Simulation summary

crystal; space group; theory; smallest principal effective mass of holes [m_e]; effective hole mass mh* along the direction of largest mass [m_e]; splitting between the top two valence bands at the VBM [eV]; r2SCAN minimum direct CB1–CB2 splitting near the CBM [eV]; minimum VB1–VB2 splitting over states near the VBM [eV]; energy of the lowest opposite-spin conduction state above the conduction band minimum [eV]
otavite (CdCO3); R-3c; a calculation of effective masses (r2SCAN on HSE06's structure, without spin-orbit coupling); 1.52; 3.56; 0.74; 1.37; 0.28; 0.00